Computed values

## Pb3Zn2S5 in I-4m2
PBEsol results
effective mass of electrons: 0.97 m_e

## GaInZnSe2Te2 in C2, #5
PBEsol results
remark: doubtful
effective mass of electrons: 0.11 m_e